Relaxed structures from a DFT study of one Ga atom on free-standing monolayer 1T-PtSe2 with one Pt vacancy

They can include metastable forms and reference structures, such as a clean host or a free molecule. Learned potentials proposed many of the starting structures, and made any amorphous part.

A slab (GaPt15Se32, net moment 1 μB), relaxed in r2SCAN+rVV10:
48
Lattice="14.737 0 0 -7.3685 12.7626 0 0 0 17" pbc="T T F"
Se 1.913 1.129 6.217
Se 12.846 1.123 6.231
Se -3.734 10.597 6.243
Se 5.511 1.018 6.282
Se 9.24 1.02 6.29
Se -0.003 4.209 6.33
Se 3.669 4.189 6.292
Se 7.371 4.188 6.284
Se 11.071 4.192 6.301
Se -1.851 7.408 6.261
Se 1.85 7.404 6.26
Se 5.541 7.412 6.282
Se 9.19 7.411 6.279
Se -0.001 10.603 6.262
Se 3.748 10.58 6.265
Se 7.386 12.453 7.243
Pt 5.521 3.139 7.613
Pt 9.213 3.144 7.624
Pt 3.682 6.341 7.601
Pt 7.365 6.326 7.606
Pt 0.015 6.366 7.599
Pt 11.031 6.353 7.603
Pt -1.869 9.542 7.576
Pt 1.868 9.538 7.572
Pt 5.534 9.481 7.634
Pt 9.22 9.491 7.63
Pt -3.713 12.724 7.584
Pt 0.005 12.718 7.603
Pt 3.731 12.709 7.59
Pt 1.837 3.176 7.67
Pt 12.902 3.162 7.673
Se 7.365 2.078 8.936
Se 5.519 5.276 8.931
Se 9.206 5.278 8.941
Se -3.652 8.468 8.934
Se 0.007 8.495 8.914
Se 7.371 8.463 8.91
Se -5.506 11.58 8.905
Se 5.525 11.574 8.916
Se -1.88 11.658 8.903
Se 1.891 11.651 8.901
Se 3.685 2.074 8.953
Se 11.04 2.057 8.98
Se -1.834 5.344 8.951
Se 1.838 5.309 8.953
Se 3.587 8.422 8.972
Se 0.008 2.263 9.163
Ga -1.682 3.315 10.783

A slab (GaPt15Se32, net moment 1 μB), relaxed in r2SCAN+rVV10:
48
Lattice="14.737 0 0 -7.3685 12.7626 0 0 0 17" pbc="T T F"
Se 1.875 1.074 6.229
Se 5.53 1.016 6.301
Se 9.249 1.008 6.334
Se 12.81 1.094 6.262
Se -0.019 4.227 6.305
Se 3.685 4.208 6.279
Se 7.375 4.203 6.313
Se 11.041 4.202 6.311
Se -1.859 7.41 6.293
Se 1.84 7.412 6.302
Se 9.177 7.438 6.327
Se -3.74 10.585 6.285
Se 0 10.602 6.302
Se 5.537 7.446 6.352
Se 3.754 10.588 6.354
Se 7.44 12.566 7.392
Pt 5.518 3.147 7.624
Pt 1.829 3.16 7.622
Pt 3.668 6.332 7.635
Pt 7.362 6.335 7.65
Pt 11.044 6.344 7.631
Pt -0.01 6.354 7.622
Pt -1.874 9.537 7.612
Pt 1.862 9.521 7.63
Pt -3.703 12.724 7.6
Pt -0.01 12.726 7.644
Pt 9.2 3.145 7.651
Pt -1.827 3.173 7.654
Pt 5.512 9.469 7.739
Pt 9.216 9.506 7.687
Pt 3.713 12.72 7.672
Se 3.668 2.087 8.942
Se 1.817 5.262 8.95
Se -1.894 11.663 8.933
Se 7.348 2.088 8.971
Se 11.065 2.126 9.009
Se -1.84 5.297 8.958
Se 5.507 5.267 8.959
Se 9.208 5.277 8.964
Se -3.619 8.441 8.99
Se -0.015 8.47 8.955
Se 7.379 8.464 8.972
Se -5.464 11.592 8.978
Se 1.844 11.635 8.972
Se 0.003 2.284 9.07
Se 3.541 8.376 9.051
Se 5.494 11.562 9.079
Ga 3.751 12.646 10.771

A slab (GaPt15Se32, net moment 1 μB), relaxed in r2SCAN+rVV10:
48
Lattice="14.737 0 0 -7.3685 12.7626 0 0 0 17" pbc="T T F"
Se 5.543 1.04 6.437
Se 9.21 1.036 6.441
Se 1.869 1.074 6.41
Se 12.885 1.068 6.421
Se 7.372 4.163 6.444
Se 0.003 4.239 6.464
Se 3.695 4.216 6.455
Se 11.052 4.209 6.451
Se -1.844 7.415 6.462
Se 1.854 7.414 6.476
Se 5.544 7.477 6.545
Se 9.188 7.476 6.524
Se -3.782 10.564 6.504
Se 0.006 10.594 6.456
Se 3.797 10.555 6.529
Se 7.382 12.631 7.551
Pt 5.528 3.145 7.791
Pt 9.219 3.143 7.79
Pt -1.83 3.173 7.8
Pt 1.837 3.168 7.795
Pt 3.679 6.343 7.813
Pt 7.371 6.306 7.791
Pt 11.06 6.342 7.793
Pt 0.002 6.36 7.793
Pt -1.866 9.539 7.785
Pt 1.871 9.538 7.797
Pt -3.686 12.737 7.76
Pt 0.006 12.718 7.783
Pt 3.699 12.735 7.771
Pt 5.537 9.483 7.98
Pt 9.217 9.489 7.96
Se 3.684 2.089 9.106
Se 7.373 2.079 9.119
Se 11.061 2.091 9.111
Se -1.835 5.284 9.113
Se 1.827 5.269 9.121
Se 5.528 5.259 9.117
Se 9.219 5.26 9.109
Se -0.001 8.485 9.121
Se -1.867 11.681 9.08
Se 1.874 11.682 9.087
Se 0.004 2.283 9.225
Se -3.564 8.404 9.195
Se 3.537 8.39 9.232
Se 7.382 8.387 9.223
Se -5.359 11.581 9.295
Se 5.373 11.589 9.312
Ga 7.364 10.684 10.59

A slab (GaPt15Se32, net moment 1 μB), relaxed in r2SCAN+rVV10:
48
Lattice="14.737 0 0 -7.3685 12.7626 0 0 0 17" pbc="T T F"
Se 7.138 12.615 6.879
Se 12.532 1.143 7.016
Se 2.25 1.197 7.041
Se 0.012 4.202 7.22
Se 5.543 1.014 7.3
Se 9.196 1.007 7.299
Se 3.718 4.237 7.27
Se 7.374 4.23 7.288
Se 11.036 4.219 7.257
Se -1.847 7.404 7.273
Se 1.852 7.406 7.289
Se 9.196 7.466 7.347
Se -3.732 10.583 7.315
Se -0.001 10.591 7.302
Se 3.736 10.572 7.339
Se 5.548 7.475 7.362
Pt 1.873 3.147 8.545
Pt 12.891 3.129 8.54
Pt 5.541 3.159 8.612
Pt 9.207 3.154 8.609
Pt 0.001 6.325 8.583
Pt 3.685 6.343 8.632
Pt 11.059 6.335 8.613
Pt 7.374 6.354 8.649
Pt -1.862 9.519 8.616
Pt 1.853 9.517 8.629
Pt -3.658 12.729 8.616
Pt -0.002 12.709 8.643
Pt 3.661 12.719 8.629
Pt 5.524 9.507 8.736
Pt 9.215 9.51 8.704
Ga 7.349 12.626 9.293
Se 3.691 2.105 9.928
Se 7.373 2.093 9.95
Se 11.06 2.102 9.927
Se -1.819 5.221 9.893
Se 1.821 5.238 9.914
Se 9.222 5.271 9.947
Se -0.009 8.432 9.944
Se 0.007 2.194 9.957
Se 5.528 5.276 9.954
Se -3.57 8.387 10.011
Se 3.56 8.398 10.034
Se 7.379 8.483 9.982
Se -1.847 11.636 9.964
Se 1.848 11.638 9.968
Se -5.385 11.584 10.076
Se 5.358 11.578 10.121

A slab (GaPt15Se32, net moment 1 μB), relaxed in r2SCAN+rVV10:
48
Lattice="14.737 0 0 -7.3685 12.7626 0 0 0 17" pbc="T T F"
Se 7.367 12.683 6.804
Se 2.094 1.175 7.11
Se 12.639 1.174 7.11
Se 5.506 1.007 7.337
Se 9.226 1.006 7.336
Se -0.002 4.237 7.274
Se 3.739 4.234 7.291
Se 10.994 4.234 7.291
Se -0.002 10.594 7.328
Se 7.367 4.219 7.373
Se -1.856 7.409 7.357
Se 1.851 7.409 7.357
Se -3.798 10.535 7.422
Se 3.793 10.534 7.422
Se 5.569 7.47 7.466
Se 9.164 7.471 7.467
Pt 1.833 3.15 8.585
Pt 12.9 3.15 8.585
Pt 5.52 3.139 8.674
Pt 9.212 3.139 8.674
Pt -0.002 6.334 8.656
Pt 3.673 6.33 8.696
Pt 11.06 6.33 8.696
Pt -1.857 9.523 8.682
Pt 1.853 9.523 8.682
Pt -3.732 12.714 8.656
Pt -0.002 12.708 8.671
Pt 3.728 12.714 8.656
Pt 7.366 6.317 8.76
Ga 7.366 11.272 8.804
Pt 5.54 9.495 8.877
Pt 9.193 9.495 8.879
Se 3.646 2.093 9.967
Se 7.366 2.072 10.006
Se 11.087 2.092 9.967
Se -0.002 2.283 10.014
Se -1.823 5.213 9.955
Se 1.819 5.213 9.955
Se 5.498 5.239 10.029
Se 9.235 5.24 10.029
Se -0.002 8.459 9.991
Se -1.883 11.675 9.97
Se 1.879 11.675 9.97
Se -3.501 8.35 10.137
Se 3.496 8.349 10.138
Se 7.366 8.391 10.177
Se -5.409 11.656 10.196
Se 5.405 11.655 10.195

A slab (GaPt15Se32, net moment 1 μB), relaxed in r2SCAN+rVV10:
48
Lattice="14.737 0 0 -7.3685 12.7626 0 0 0 17" pbc="T T F"
Se 5.514 1.024 7.118
Se 9.219 1.023 7.118
Se 1.922 1.106 7.063
Se 12.812 1.105 7.064
Se 3.672 4.191 7.124
Se 7.366 4.202 7.114
Se 11.061 4.191 7.124
Se 5.486 7.379 7.104
Se 9.246 7.379 7.104
Se -3.631 10.586 7.106
Se -0.002 10.596 7.127
Se 3.627 10.585 7.107
Se -0.002 4.227 7.154
Se -1.832 7.397 7.158
Se 1.827 7.397 7.159
Ga 7.366 10.466 7.395
Pt 5.525 3.146 8.449
Pt 9.207 3.146 8.449
Pt 7.366 6.337 8.417
Pt -5.443 9.498 8.398
Pt 5.439 9.498 8.398
Pt -3.679 12.72 8.437
Pt -0.002 12.722 8.45
Pt 3.675 12.72 8.437
Se 7.366 12.747 8.398
Pt 1.836 3.164 8.486
Pt 12.897 3.164 8.486
Pt -0.002 6.341 8.496
Pt 3.67 6.322 8.464
Pt 11.062 6.322 8.464
Pt -1.825 9.522 8.478
Pt 1.82 9.521 8.478
Se 7.366 8.487 9.697
Se 3.688 2.081 9.788
Se 7.366 2.086 9.776
Se 11.044 2.081 9.789
Se -1.843 5.266 9.817
Se 1.839 5.265 9.817
Se 5.534 5.277 9.766
Se 9.198 5.277 9.766
Se -0.002 8.469 9.814
Se -5.421 11.557 9.804
Se 5.417 11.557 9.804
Se -1.86 11.665 9.774
Se 1.856 11.665 9.774
Se -0.002 2.331 9.937
Se -3.579 8.396 9.876
Se 3.575 8.396 9.876

A slab (Pt15Se32), relaxed in r2SCAN+rVV10:
47
Lattice="14.737 0 0 -7.3685 12.7626 0 0 0 17" pbc="T T F"
Se 1.951 1.101 7.089
Se 12.779 1.101 7.089
Se 5.506 1.032 7.207
Se 9.224 1.032 7.207
Se -0.004 4.233 7.161
Se 3.68 4.231 7.202
Se 7.365 4.237 7.211
Se 11.05 4.231 7.202
Se -1.858 7.425 7.176
Se 1.851 7.425 7.176
Se 5.55 7.477 7.249
Se 9.18 7.477 7.249
Se -3.757 10.609 7.201
Se -0.004 10.616 7.188
Se 3.749 10.609 7.201
Se 7.365 12.574 8.398
Pt 1.832 3.155 8.499
Pt 5.52 3.167 8.53
Pt 9.209 3.167 8.53
Pt 12.898 3.155 8.499
Pt -0.004 6.364 8.49
Pt 3.681 6.361 8.525
Pt 11.049 6.361 8.525
Pt -1.874 9.554 8.497
Pt 1.866 9.554 8.497
Pt -3.701 12.739 8.521
Pt -0.004 12.735 8.526
Pt 3.694 12.739 8.521
Pt 7.365 6.365 8.561
Pt 5.54 9.539 8.609
Pt 9.19 9.539 8.609
Se -0.004 2.04 9.76
Se 3.671 2.106 9.849
Se 11.059 2.106 9.849
Se -1.824 5.281 9.828
Se 1.816 5.281 9.828
Se -0.004 8.482 9.827
Se -1.875 11.667 9.841
Se 1.867 11.667 9.841
Se 7.365 2.1 9.852
Se 5.514 5.292 9.863
Se 9.216 5.292 9.863
Se -3.619 8.462 9.88
Se 3.611 8.462 9.88
Se 7.365 8.498 9.889
Se -5.485 11.629 9.911
Se 5.477 11.629 9.911
